formula	symmetry	case	measured	theory	remark	valence band maximum below the vacuum level [eV]
magnesium monoxide (MgO)	-	(001) surface plane, 8.5-Å-thick slab	MgO (Fm-3m): ionisation energy 6.7 eV (MIES)	DFT-LDA	-	5.52
scotlandite (lead sulphite)	-	(010) surface plane, 5.3-Å-thick slab	-	r2SCAN+rVV10	-	6.40
(11-20) Ga2NP surface	R3m	5.3-Å-thick slab	-	DFT (PBEsol)	-	5.22
ordered In0.5Ga0.5Se	-	indium-site zinc in a sheet, 1 in every 8 substituted	-	r2SCAN+rVV10	doubtful	5.47